First-principles data

When HfCp(NMe2)3 adsorbed on bare C54-TiSi2(001) (molecular adsorbate, areal density 0.64 nm⁻²) is calculated with rev-vdW-DF2 (remark: partly dissociated, with a bond stretched by over 18%; the thin slab distorts; the surface is metastable, as it has a lower form; at best metastable, as a reacted form is lower in r2SCAN+rVV10), the shortest Hf(adsorbate)-Si(surface) bond length is 2.71 Å.